Q: What does PBE+D3(BJ) give for Hf4TiSe10 in C2/m?
A: The average DOS within approximately ±0.4 eV of the Fermi level is 0.175 states/eV per atom.

Task: estimate the DFT (PBEsol) result for β-MoO3 in P21/c (remark: doubtful).
Answer: E_form -1.98 eV per atom
Measurements on MoO3 (molybdite, Pnma) find a formation enthalpy of -745.2 kJ/mol (298 K).

Q: What does HSE06@PBE give for the (100) face of CsNa2BO3 in Pmmn (8.8 Å film)?
A: The IP is 5.36 eV.

Q: What does DFT (PBEsol) give for Ti3ZrO8 in Pmm2?
A: The unit-cell parameter a is 3.698 Å, the b-axis lattice constant is 6.306 Å and the length of lattice vector c is 5.553 Å.